Calculated properties

With DFT-PBEsol, we obtain for AgAl2AsSe2 (space group I-4m2) a hole effective mass (harmonic mean over directions) of 0.280 mₑ, a Voigt–Reuss–Hill shear modulus of 22.64 GPa, a Young's modulus (Voigt–Reuss–Hill average) of 60.84 GPa, an elastic modulus C11 of 105.3 GPa and an elastic modulus C12 of 33.28 GPa. Calculations on GaAl3Se6 (space group Cm, #8) with DFT (LDA) yield a hole effective mass (harmonic mean over directions) of 0.518 mₑ. With DFT (r2SCAN), we obtain for Sc2Se3 (space group Fddd, #70) (ε = +3% along [001], all other strain components zero) a hole effective mass (harmonic mean over directions) of 0.377 mₑ, an energy difference ΔE with respect to the unstrained lattice of 6.643 meV atom⁻¹ and a uniaxial normal stress (compression negative) of 2.959 GPa. With DFT (r2SCAN), we obtain for Cd2Cu2Ba2Te5 (space group P1, #1) (under 1.5 GPa pressure) a hole effective mass (harmonic mean over directions) of 0.415 mₑ. Calculations on TiZrCa2O6 (space group P4/mmm, #123) with AM05+U (remark: doubtful) yield a hole effective mass (harmonic mean over directions) of 1.459 mₑ. With mBEEF, we obtain for AlIrF6 (space group R-3, #148) (remark: doubtful) a hole effective mass (harmonic mean over directions) of 7.679 mₑ. With HLE17, we obtain for Bi2Si3O9 (space group P6_3/m, #176) a hole effective mass (harmonic mean over directions) of 2.363 mₑ. Calculations on ScBiSn2Se2S3 (space group Cm, #8) (+3.6% isotropic strain within the (001) plane) with DFT (r2SCAN) yield a hole effective mass (harmonic mean over directions) of 0.406 mₑ, an energy difference ΔE with respect to the unstrained lattice of 17.56 meV atom⁻¹ and a ⟨σ_∥⟩ (tension positive) of 2.739 GPa. Calculations on Cl (space group Pbca, #61) (under 4 GPa pressure) with DFT (LDA) yield a hole effective mass (harmonic mean over directions) of 1.041 mₑ. With r2SCAN+D3(BJ), we obtain for GeH3BCl5NSi (space group P2_1/m, #11) a hole effective mass (harmonic mean over directions) of 2.583 mₑ. Calculations on AlLiC4N4 (space group P-43m, #215) with DFT (r2SCAN) (remark: doubtful) yield a hole effective mass (harmonic mean over directions) of 7.934 mₑ. With rVV10, we obtain for C26H26Cl2N2S3 (space group P-1) (remark: doubtful) a hole effective mass (harmonic mean over directions) of 6.279 mₑ. Calculations on TiGeO4 (space group P-4m2, #115) (with the lattice vectors of HfGeO4) with DFT (r2SCAN) (remark: doubtful) yield a hole effective mass (harmonic mean over directions) of 1.275 mₑ. Calculations on Mg5CaAs4 (space group P-3m1, #164) (+2% isotropic strain within the (0001) plane) with DFT (r2SCAN) yield a hole effective mass (harmonic mean over directions) of 0.254 mₑ, an energy difference ΔE with respect to the unstrained lattice of 7.301 meV atom⁻¹ and a ⟨σ_∥⟩ (tension positive) of 2.571 GPa. With DFT-PBEsol, we obtain for Zn8S6TeSe (space group Pm, #6) a hole effective mass (harmonic mean over directions) of 0.390 mₑ and a median optical transition energy of 5.687 eV. Calculations on C3H5AuClN (space group P21/m) with r2SCAN+D4 yield a hole effective mass (harmonic mean over directions) of 4.088 mₑ.